{"compound": "KPd2Se3", "space_group": "R-3m, no. 166", "method": "r²SCAN, of the electrons alone, at long wavelengths", "birefringence δ": 1.371, "refractive index": 3.310}
{"compound": "SrCu2S2", "space_group": "I4/mmm, no. 139", "method": "DFT (r2SCAN)", "density [g/cm^3]": 5.20, "E_compound − E_competing phases [meV/atom]": 59, "energy of cohesion [eV atom⁻¹]": 4.16}